Relaxed structures from a DFT study of P on C's site at the Si core of the Frank partial of vacancy type in SiC (P63mc)

They can include metastable forms and reference structures, such as a clean host or a free molecule. Learned potentials proposed many of the starting structures, and made any amorphous part.

The defect in the perfect supercell (C383PSi384, net moment 0.9 μB), relaxed in r2SCAN:
768
Lattice="15.992 -20.1532 0 15.992 20.1532 0 0 0 12.3107" pbc="T T T"
P 15.993 -18.286 0
Si 18.016 -17.551 0.001
C 17.8 -15.698 0.004
Si 15.991 -15.116 0.003
C 10.657 -13.223 0
C 15.992 -13.229 0.001
C 21.326 -13.224 0.001
Si 14.212 -12.588 0
Si 19.552 -12.586 0.001
C 8.883 -10.7 -0.001
C 14.216 -10.697 -0.001
C 19.548 -10.695 -0.001
Si 10.659 -10.072 -0.001
Si 15.993 -10.071 -0.001
Si 21.326 -10.073 0
C 10.661 -8.186 0
C 15.992 -8.185 0
C 21.323 -8.186 0
Si 7.108 -7.56 0
Si 12.438 -7.555 0
Si 17.769 -7.554 0
Si 23.1 -7.557 0
C 7.109 -5.665 0.001
C 12.438 -5.661 0.001
C 17.768 -5.661 0.001
C 23.098 -5.663 0.001
Si 5.333 -5.045 0.001
Si 10.662 -5.038 0.001
Si 15.992 -5.037 0.001
Si 21.322 -5.038 0.001
Si 26.651 -5.044 0.001
C 5.334 -3.154 0.001
C 10.663 -3.15 0.001
C 21.321 -3.15 0
C 26.651 -3.154 0
C 15.992 -3.149 0
Si 3.56 -2.531 0
Si 8.887 -2.52 0
Si 14.216 -2.519 0
Si 19.544 -2.519 0
Si 24.873 -2.52 -0.001
C 8.889 -0.625 -0.001
C 14.216 -0.625 -0.001
C 19.544 -0.625 -0.001
Si 5.343 -0.003 -0.001
Si 10.666 -0.001 0
Si 15.992 -0.001 -0.001
Si 21.32 -0.001 -0.001
C 5.346 1.888 0.001
C 10.666 1.887 0.001
C 15.992 1.887 0
C 21.318 1.887 -0.001
Si 7.124 2.518 0.001
Si 12.442 2.518 0.001
Si 17.767 2.518 0
Si 23.093 2.519 -0.001
Si 28.412 2.529 -0.001
C 7.113 4.413 0.003
C 12.44 4.413 0.002
C 17.767 4.412 0.001
C 23.095 4.413 0.001
C 28.427 4.423 0.003
Si 5.34 5.042 0.003
Si 10.664 5.037 0.002
Si 15.991 5.036 0.001
Si 21.318 5.037 0.001
Si 26.643 5.043 0.002
C 10.662 6.925 0.001
C 15.992 6.924 0
C 21.321 6.925 0
Si 8.887 7.557 0.001
Si 14.215 7.554 0
Si 19.544 7.555 0
Si 24.871 7.56 0
C 14.215 9.449 -0.001
C 19.546 9.449 -0.001
C 8.885 9.451 -0.001
Si 10.662 10.073 0
Si 15.992 10.07 -0.001
Si 21.323 10.073 -0.001
C 10.661 11.962 0
C 15.992 11.959 0
C 21.324 11.96 0
Si 12.437 12.589 0
Si 17.77 12.587 0
C 12.436 14.483 0.001
C 17.77 14.482 0.001
Si 15.991 15.097 0.002
C 15.992 16.996 0.001
Si 14.188 17.588 -0.001
Si 13.302 -15.088 1.548
C 13.319 -13.211 1.541
C 18.663 -13.211 1.545
Si 11.541 -12.585 1.539
Si 16.883 -12.587 1.541
C 11.547 -10.695 1.538
C 16.881 -10.696 1.537
C 22.213 -10.699 1.538
Si 7.994 -10.077 1.538
Si 13.325 -10.072 1.538
Si 18.66 -10.072 1.539
C 7.996 -8.189 1.539
C 13.326 -8.186 1.539
C 18.658 -8.185 1.539
C 23.988 -8.189 1.539
Si 9.772 -7.556 1.539
Si 15.103 -7.554 1.539
Si 20.435 -7.555 1.539
Si 25.764 -7.56 1.539
C 9.773 -5.662 1.54
C 15.103 -5.661 1.54
C 20.433 -5.662 1.54
C 25.763 -5.665 1.54
Si 7.997 -5.04 1.54
Si 13.326 -5.037 1.54
Si 18.657 -5.037 1.54
Si 23.986 -5.04 1.54
C 2.677 -3.168 1.541
C 7.999 -3.152 1.54
C 23.986 -3.151 1.538
C 29.311 -3.168 1.546
C 13.327 -3.15 1.539
C 18.657 -3.15 1.539
Si 6.223 -2.522 1.54
Si 11.552 -2.519 1.539
Si 16.88 -2.518 1.539
Si 22.209 -2.519 1.538
Si 27.534 -2.526 1.541
C 6.225 -0.627 1.539
C 11.552 -0.625 1.538
C 16.88 -0.625 1.538
C 22.209 -0.625 1.537
C 27.536 -0.629 1.539
Si 2.682 -0.012 1.54
Si 8.003 -0.001 1.539
Si 13.329 -0.001 1.538
Si 18.656 -0.001 1.538
Si 23.983 -0.001 1.537
Si 29.307 -0.012 1.545
C 8.005 1.888 1.541
C 13.329 1.887 1.539
C 18.655 1.887 1.538
C 23.98 1.888 1.538
Si 9.781 2.519 1.54
Si 15.105 2.518 1.539
Si 20.43 2.518 1.538
Si 25.752 2.52 1.539
C 4.452 4.417 1.546
C 9.776 4.413 1.541
C 15.103 4.412 1.54
C 20.431 4.413 1.54
C 25.759 4.415 1.541
Si 8.002 5.038 1.542
Si 13.328 5.036 1.54
Si 18.655 5.036 1.54
Si 23.981 5.039 1.54
C 7.998 6.927 1.54
C 13.327 6.924 1.539
C 18.656 6.924 1.539
C 23.985 6.927 1.539
Si 6.223 7.561 1.54
Si 11.551 7.556 1.539
Si 16.88 7.554 1.539
Si 22.208 7.557 1.539
C 11.55 9.45 1.538
C 16.881 9.448 1.538
C 22.211 9.45 1.538
Si 7.998 10.076 1.538
Si 13.327 10.071 1.538
Si 18.658 10.071 1.538
C 13.326 11.96 1.539
C 18.658 11.96 1.539
Si 15.103 12.587 1.54
Si 20.436 12.589 1.539
C 15.101 14.482 1.541
C 20.438 14.483 1.54
Si 13.322 15.098 1.544
Si 18.663 15.098 1.541
C 15.085 -15.696 1.568
Si 18.675 -15.089 1.556
C 0.908 -0.675 1.565
C 2.716 1.886 1.567
C 29.268 1.886 1.562
Si 4.487 2.521 1.56
Si 16.895 17.587 1.561
Si 14.979 -17.549 1.747
C 15.996 -18.267 3.125
Si 17.779 -17.625 3.087
C 17.768 -15.73 3.08
Si 15.995 -15.087 3.099
C 10.657 -13.223 3.078
C 15.994 -13.21 3.084
C 21.326 -13.223 3.08
Si 14.212 -12.585 3.081
Si 19.552 -12.585 3.083
C 8.883 -10.7 3.077
C 14.215 -10.695 3.077
C 19.549 -10.694 3.079
Si 10.659 -10.073 3.078
Si 15.993 -10.071 3.078
Si 21.326 -10.073 3.078
C 10.661 -8.186 3.078
C 15.992 -8.185 3.078
C 21.323 -8.186 3.078
Si 7.108 -7.559 3.078
Si 12.438 -7.555 3.078
Si 17.769 -7.554 3.078
Si 23.1 -7.557 3.078
C 7.109 -5.665 3.079
C 12.438 -5.662 3.079
C 17.768 -5.661 3.079
C 23.098 -5.663 3.079
Si 5.333 -5.044 3.08
Si 10.662 -5.038 3.079
Si 15.991 -5.037 3.079
Si 21.322 -5.038 3.079
Si 26.65 -5.044 3.08
C 5.335 -3.154 3.079
C 10.663 -3.15 3.078
C 21.321 -3.15 3.078
C 26.649 -3.154 3.079
C 15.992 -3.149 3.078
Si 3.561 -2.527 3.081
Si 8.887 -2.52 3.078
Si 14.216 -2.519 3.078
Si 19.544 -2.519 3.078
Si 24.872 -2.521 3.078
C 3.563 -0.629 3.078
C 8.889 -0.625 3.077
C 14.216 -0.625 3.077
C 19.544 -0.625 3.076
C 24.871 -0.627 3.077
C 30.207 -0.63 3.076
Si 5.343 -0.004 3.08
Si 10.666 -0.001 3.078
Si 15.992 -0.001 3.077
Si 21.32 -0.001 3.076
Si 26.644 -0.003 3.079
C 5.355 1.886 3.091
C 10.667 1.887 3.079
C 15.992 1.887 3.077
C 21.317 1.887 3.077
C 26.628 1.886 3.085
Si 7.126 2.519 3.085
Si 12.442 2.518 3.079
Si 17.767 2.518 3.077
Si 23.092 2.518 3.077
Si 28.388 2.521 3.1
C 7.114 4.414 3.082
C 12.44 4.413 3.079
C 17.767 4.412 3.078
C 23.095 4.413 3.079
C 28.418 4.417 3.084
Si 5.34 5.043 3.085
Si 10.664 5.037 3.08
Si 15.991 5.036 3.079
Si 21.318 5.037 3.079
Si 26.64 5.043 3.082
C 10.663 6.925 3.079
C 15.992 6.924 3.078
C 21.321 6.925 3.078
Si 8.887 7.557 3.079
Si 14.215 7.554 3.078
Si 19.544 7.555 3.078
Si 24.871 7.56 3.078
C 14.216 9.449 3.077
C 19.546 9.449 3.077
C 8.885 9.451 3.077
Si 10.662 10.073 3.077
Si 15.993 10.071 3.077
Si 21.323 10.073 3.077
C 10.66 11.962 3.078
C 15.992 11.959 3.078
C 21.324 11.962 3.078
Si 12.437 12.589 3.079
Si 17.77 12.588 3.079
C 12.434 14.482 3.082
C 17.769 14.483 3.08
Si 15.989 15.097 3.084
C 15.989 16.984 3.087
Si 14.213 17.622 3.079
Si 15.992 20.141 3.086
Si 15.097 -17.631 4.648
C 15.1 -15.735 4.625
Si 13.319 -15.11 4.622
Si 18.662 -15.109 4.622
C 13.325 -13.223 4.617
C 18.66 -13.222 4.619
Si 11.546 -12.591 4.617
Si 16.885 -12.582 4.621
C 11.55 -10.698 4.615
C 16.883 -10.693 4.617
C 22.213 -10.699 4.616
Si 7.995 -10.077 4.616
Si 13.326 -10.072 4.617
Si 18.66 -10.07 4.617
C 7.996 -8.189 4.617
C 13.326 -8.185 4.617
C 18.658 -8.184 4.617
C 23.988 -8.189 4.617
Si 9.773 -7.556 4.617
Si 15.103 -7.554 4.617
Si 20.435 -7.555 4.617
Si 25.764 -7.56 4.617
C 9.773 -5.663 4.618
C 15.103 -5.661 4.618
C 20.433 -5.661 4.617
C 25.762 -5.665 4.618
Si 7.997 -5.04 4.618
Si 13.327 -5.037 4.618
Si 18.657 -5.037 4.617
Si 23.986 -5.04 4.618
C 2.667 -3.155 4.617
C 7.999 -3.152 4.617
C 23.985 -3.151 4.617
C 29.317 -3.154 4.617
C 13.328 -3.15 4.617
C 18.657 -3.15 4.617
Si 6.224 -2.522 4.618
Si 11.552 -2.519 4.617
Si 16.88 -2.518 4.617
Si 22.208 -2.519 4.617
Si 27.538 -2.522 4.617
C 0.892 -0.631 4.617
C 6.226 -0.628 4.617
C 11.553 -0.625 4.616
C 16.88 -0.625 4.615
C 22.207 -0.625 4.615
C 27.539 -0.626 4.614
Si 2.67 -0.002 4.615
Si 8.003 -0.002 4.617
Si 13.329 -0.001 4.616
Si 18.656 -0.001 4.615
Si 23.981 -0.001 4.616
Si 29.313 -0.002 4.618
C 2.672 1.889 4.618
C 8.008 1.887 4.621
C 13.33 1.887 4.617
C 18.654 1.887 4.616
C 23.975 1.887 4.618
C 29.311 1.889 4.62
Si 4.452 2.521 4.622
Si 9.782 2.518 4.619
Si 15.105 2.518 4.617
Si 20.429 2.518 4.616
Si 25.745 2.52 4.621
C 4.445 4.416 4.62
C 9.777 4.413 4.619
C 15.104 4.412 4.618
C 20.431 4.413 4.617
C 25.756 4.415 4.62
Si 8.002 5.039 4.62
Si 13.328 5.036 4.618
Si 18.655 5.036 4.617
Si 23.98 5.039 4.618
C 7.999 6.927 4.618
C 13.327 6.924 4.617
C 18.656 6.924 4.617
C 23.984 6.927 4.617
Si 6.224 7.561 4.619
Si 11.551 7.556 4.617
Si 16.88 7.554 4.617
Si 22.208 7.557 4.617
C 11.55 9.45 4.616
C 16.881 9.448 4.616
C 22.211 9.451 4.616
Si 7.998 10.077 4.616
Si 13.327 10.071 4.616
Si 18.657 10.072 4.616
C 13.326 11.959 4.617
C 18.658 11.96 4.617
Si 15.102 12.587 4.618
Si 20.434 12.592 4.617
C 15.1 14.481 4.62
C 20.434 14.487 4.618
Si 13.324 15.107 4.619
Si 18.658 15.108 4.618
Si 16.883 17.625 4.62
C 15.997 -18.269 6.155
Si 17.776 -17.632 6.157
C 17.768 -15.737 6.159
Si 15.993 -15.105 6.158
C 10.658 -13.225 6.156
C 15.993 -13.219 6.156
C 21.326 -13.225 6.157
Si 14.214 -12.589 6.156
Si 19.551 -12.59 6.156
C 8.884 -10.7 6.154
C 14.216 -10.697 6.154
C 19.548 -10.697 6.155
Si 10.66 -10.075 6.154
Si 15.993 -10.07 6.154
Si 21.326 -10.074 6.155
C 10.661 -8.187 6.155
C 15.992 -8.184 6.155
C 21.323 -8.187 6.155
Si 7.108 -7.559 6.155
Si 12.438 -7.555 6.155
Si 17.769 -7.553 6.156
Si 23.1 -7.557 6.156
C 7.108 -5.664 6.157
C 12.438 -5.662 6.157
C 17.768 -5.66 6.156
C 23.098 -5.663 6.156
Si 5.331 -5.042 6.157
Si 10.662 -5.039 6.156
Si 15.992 -5.037 6.156
Si 21.321 -5.038 6.156
Si 26.651 -5.042 6.156
C 5.333 -3.153 6.156
C 10.664 -3.151 6.156
C 21.321 -3.15 6.155
C 26.651 -3.152 6.155
C 15.992 -3.149 6.156
Si 3.557 -2.522 6.155
Si 8.888 -2.521 6.156
Si 14.216 -2.519 6.156
Si 19.544 -2.519 6.155
Si 24.873 -2.52 6.155
C 3.558 -0.626 6.153
C 8.89 -0.626 6.155
C 14.216 -0.625 6.155
C 19.543 -0.625 6.154
C 24.873 -0.625 6.153
C 30.208 -0.627 6.153
Si 5.338 -0.002 6.155
Si 10.667 -0.001 6.155
Si 15.992 -0.001 6.155
Si 21.318 -0.001 6.154
Si 26.648 -0.001 6.153
C 5.338 1.887 6.156
C 10.669 1.887 6.156
C 15.992 1.887 6.155
C 21.315 1.887 6.154
C 26.642 1.889 6.154
Si 7.117 2.518 6.156
Si 12.443 2.518 6.156
Si 17.767 2.518 6.155
Si 23.087 2.519 6.154
Si 28.416 2.518 6.154
C 7.111 4.413 6.158
C 12.441 4.413 6.157
C 17.767 4.412 6.156
C 23.093 4.414 6.156
C 28.423 4.414 6.158
Si 5.336 5.04 6.158
Si 10.665 5.037 6.157
Si 15.991 5.035 6.156
Si 21.317 5.037 6.156
Si 26.645 5.04 6.157
C 10.663 6.925 6.156
C 15.992 6.924 6.156
C 21.32 6.925 6.155
Si 8.888 7.558 6.156
Si 14.215 7.554 6.156
Si 19.544 7.555 6.155
Si 24.873 7.559 6.155
C 14.216 9.448 6.155
C 19.546 9.45 6.154
C 8.886 9.452 6.155
Si 10.663 10.074 6.155
Si 15.993 10.07 6.155
Si 21.322 10.074 6.155
C 10.661 11.963 6.155
C 15.992 11.959 6.155
C 21.323 11.963 6.155
Si 12.437 12.591 6.155
Si 17.769 12.59 6.156
C 12.435 14.486 6.156
C 17.768 14.486 6.157
Si 15.99 15.105 6.157
C 15.991 16.996 6.156
Si 14.214 17.629 6.155
Si 15.994 20.146 6.153
Si 15.098 -17.63 7.664
C 15.1 -15.734 7.692
Si 13.319 -15.11 7.693
Si 18.662 -15.11 7.694
C 13.325 -13.223 7.694
C 18.66 -13.222 7.695
Si 11.546 -12.591 7.694
Si 16.885 -12.583 7.691
C 11.549 -10.698 7.693
C 16.883 -10.693 7.692
C 22.213 -10.699 7.693
Si 7.995 -10.077 7.693
Si 13.325 -10.072 7.693
Si 18.66 -10.07 7.693
C 7.996 -8.189 7.694
C 13.326 -8.185 7.694
C 18.658 -8.184 7.694
C 23.988 -8.189 7.694
Si 9.772 -7.556 7.694
Si 15.103 -7.553 7.695
Si 20.435 -7.555 7.694
Si 25.764 -7.56 7.694
C 9.773 -5.663 7.695
C 15.103 -5.661 7.695
C 20.433 -5.661 7.695
C 25.763 -5.665 7.695
Si 7.997 -5.04 7.695
Si 13.327 -5.037 7.695
Si 18.657 -5.037 7.695
Si 23.986 -5.04 7.695
C 2.667 -3.155 7.694
C 7.999 -3.152 7.695
C 23.985 -3.151 7.693
C 29.316 -3.155 7.693
C 13.328 -3.15 7.695
C 18.657 -3.15 7.695
Si 6.224 -2.522 7.693
Si 11.552 -2.519 7.695
Si 16.88 -2.518 7.694
Si 22.208 -2.519 7.694
Si 27.538 -2.522 7.693
C 0.892 -0.631 7.69
C 6.226 -0.628 7.691
C 11.553 -0.625 7.694
C 16.88 -0.625 7.693
C 22.207 -0.625 7.692
C 27.539 -0.626 7.692
Si 2.67 -0.002 7.693
Si 8.003 -0.002 7.692
Si 13.329 -0.001 7.694
Si 18.656 -0.001 7.693
Si 23.982 -0.001 7.692
Si 29.313 -0.002 7.688
C 2.672 1.889 7.694
C 8.007 1.887 7.692
C 13.33 1.887 7.695
C 18.654 1.887 7.694
C 23.975 1.887 7.691
C 29.311 1.889 7.689
Si 4.452 2.52 7.692
Si 9.782 2.518 7.693
Si 15.105 2.518 7.695
Si 20.429 2.518 7.694
Si 25.745 2.52 7.688
C 4.445 4.415 7.697
C 9.777 4.413 7.695
C 15.104 4.412 7.695
C 20.431 4.413 7.695
C 25.756 4.415 7.694
Si 8.002 5.039 7.695
Si 13.328 5.036 7.695
Si 18.655 5.036 7.695
Si 23.98 5.039 7.694
C 7.999 6.927 7.695
C 13.327 6.924 7.695
C 18.656 6.924 7.694
C 23.985 6.927 7.694
Si 6.224 7.561 7.694
Si 11.551 7.556 7.695
Si 16.88 7.554 7.694
Si 22.208 7.557 7.694
C 11.55 9.45 7.694
C 16.881 9.448 7.693
C 22.211 9.451 7.693
Si 7.998 10.077 7.693
Si 13.327 10.071 7.693
Si 18.657 10.072 7.693
C 13.326 11.959 7.693
C 18.658 11.96 7.694
Si 15.102 12.587 7.693
Si 20.434 12.592 7.694
C 15.1 14.481 7.693
C 20.434 14.487 7.696
Si 13.324 15.107 7.694
Si 18.658 15.108 7.695
Si 16.883 17.625 7.69
C 15.995 -18.267 9.186
Si 17.778 -17.625 9.225
C 17.768 -15.73 9.238
Si 15.995 -15.087 9.217
C 10.657 -13.223 9.233
C 15.994 -13.21 9.229
C 21.326 -13.223 9.233
Si 14.212 -12.585 9.23
Si 19.552 -12.585 9.229
C 8.883 -10.7 9.232
C 14.215 -10.695 9.231
C 19.548 -10.694 9.231
Si 10.659 -10.073 9.231
Si 15.993 -10.071 9.232
Si 21.326 -10.073 9.232
C 10.661 -8.186 9.233
C 15.992 -8.185 9.233
C 21.323 -8.186 9.233
Si 7.108 -7.559 9.233
Si 12.438 -7.555 9.233
Si 17.769 -7.554 9.233
Si 23.1 -7.557 9.233
C 7.109 -5.665 9.234
C 12.438 -5.662 9.234
C 17.768 -5.661 9.234
C 23.098 -5.663 9.234
Si 5.333 -5.044 9.234
Si 10.662 -5.038 9.234
Si 15.991 -5.037 9.234
Si 21.322 -5.038 9.234
Si 26.65 -5.044 9.233
C 5.335 -3.154 9.233
C 10.663 -3.15 9.234
C 21.321 -3.15 9.233
C 26.649 -3.154 9.231
C 15.992 -3.149 9.233
Si 3.561 -2.527 9.23
Si 8.887 -2.52 9.233
Si 14.216 -2.519 9.233
Si 19.544 -2.519 9.233
Si 24.872 -2.521 9.232
C 3.563 -0.629 9.229
C 8.889 -0.626 9.232
C 14.216 -0.625 9.233
C 19.544 -0.625 9.232
C 24.871 -0.627 9.23
C 30.207 -0.63 9.229
Si 5.343 -0.004 9.228
Si 10.666 -0.001 9.232
Si 15.992 -0.001 9.233
Si 21.32 -0.001 9.232
Si 26.644 -0.003 9.227
C 5.354 1.885 9.221
C 10.666 1.887 9.233
C 15.992 1.887 9.233
C 21.317 1.887 9.232
C 26.628 1.886 9.223
Si 7.126 2.519 9.228
Si 12.442 2.518 9.233
Si 17.767 2.518 9.233
Si 23.091 2.518 9.232
Si 28.388 2.521 9.21
C 7.114 4.414 9.234
C 12.44 4.413 9.234
C 17.767 4.412 9.234
C 23.095 4.413 9.234
C 28.418 4.417 9.231
Si 5.34 5.043 9.231
Si 10.664 5.037 9.234
Si 15.991 5.036 9.234
Si 21.318 5.037 9.234
Si 26.64 5.043 9.232
C 10.663 6.925 9.234
C 15.992 6.924 9.233
C 21.321 6.925 9.233
Si 8.887 7.557 9.234
Si 14.215 7.554 9.233
Si 19.544 7.555 9.233
Si 24.871 7.56 9.232
C 14.216 9.449 9.232
C 19.546 9.449 9.232
C 8.885 9.451 9.232
Si 10.662 10.073 9.232
Si 15.993 10.071 9.232
Si 21.323 10.073 9.232
C 10.66 11.962 9.233
C 15.992 11.959 9.232
C 21.324 11.962 9.232
Si 12.437 12.589 9.232
Si 17.77 12.588 9.232
C 12.434 14.482 9.231
C 17.769 14.483 9.233
Si 15.989 15.097 9.23
C 15.989 16.984 9.224
Si 14.213 17.622 9.23
Si 15.991 20.141 9.221
Si 14.978 -17.55 10.564
C 15.084 -15.697 10.749
C 0.909 -0.675 10.741
C 2.716 1.886 10.745
C 29.268 1.886 10.746
Si 16.895 17.587 10.75
Si 13.302 -15.088 10.767
Si 18.675 -15.089 10.761
C 13.319 -13.211 10.771
C 18.663 -13.211 10.768
Si 11.541 -12.585 10.771
Si 16.883 -12.587 10.771
C 11.547 -10.695 10.771
C 16.882 -10.696 10.771
C 22.213 -10.699 10.771
Si 7.994 -10.077 10.771
Si 13.325 -10.072 10.771
Si 18.66 -10.072 10.771
C 7.996 -8.189 10.772
C 13.326 -8.186 10.772
C 18.658 -8.185 10.772
C 23.988 -8.189 10.772
Si 9.772 -7.556 10.772
Si 15.103 -7.554 10.772
Si 20.435 -7.555 10.772
Si 25.765 -7.56 10.772
C 9.773 -5.662 10.773
C 15.103 -5.661 10.773
C 20.433 -5.662 10.773
C 25.763 -5.665 10.773
Si 7.997 -5.04 10.773
Si 13.327 -5.037 10.773
Si 18.657 -5.037 10.773
Si 23.986 -5.04 10.773
C 2.676 -3.168 10.77
C 7.998 -3.151 10.772
C 23.986 -3.151 10.772
C 29.311 -3.168 10.764
C 13.327 -3.15 10.772
C 18.657 -3.15 10.772
Si 6.224 -2.522 10.772
Si 11.552 -2.519 10.772
Si 16.88 -2.518 10.772
Si 22.209 -2.519 10.772
Si 27.534 -2.526 10.769
C 6.225 -0.627 10.77
C 11.552 -0.625 10.771
C 16.88 -0.625 10.771
C 22.209 -0.625 10.771
C 27.536 -0.628 10.767
Si 2.682 -0.012 10.767
Si 8.003 -0.001 10.771
Si 13.329 -0.001 10.771
Si 18.656 -0.001 10.771
Si 23.983 -0.001 10.77
Si 29.308 -0.011 10.761
C 8.005 1.888 10.771
C 13.329 1.887 10.772
C 18.655 1.887 10.771
C 23.98 1.887 10.771
Si 4.488 2.522 10.754
Si 9.781 2.519 10.772
Si 15.105 2.518 10.772
Si 20.43 2.518 10.771
Si 25.752 2.521 10.77
C 4.452 4.417 10.771
C 9.776 4.413 10.774
C 15.104 4.412 10.773
C 20.431 4.413 10.773
C 25.759 4.415 10.773
Si 8.001 5.038 10.773
Si 13.328 5.036 10.773
Si 18.655 5.036 10.773
Si 23.981 5.039 10.773
C 7.998 6.927 10.773
C 13.327 6.924 10.772
C 18.656 6.924 10.772
C 23.985 6.927 10.772
Si 6.223 7.561 10.772
Si 11.551 7.556 10.772
Si 16.88 7.554 10.772
Si 22.208 7.557 10.772
C 11.55 9.45 10.771
C 16.881 9.448 10.771
C 22.211 9.45 10.771
Si 7.998 10.076 10.771
Si 13.327 10.071 10.771
Si 18.657 10.071 10.771
C 13.326 11.96 10.771
C 18.658 11.96 10.771
Si 15.103 12.586 10.772
Si 20.436 12.589 10.772
C 15.102 14.482 10.772
C 20.438 14.482 10.773
Si 13.322 15.098 10.769
Si 18.663 15.098 10.772
C 30.174 -0.674 12.308
C 3.561 -0.63 12.309
C 24.875 -0.625 12.309
Si 26.649 -0.001 12.309
C 26.645 1.89 12.309
Si 15.994 19.868 12.308
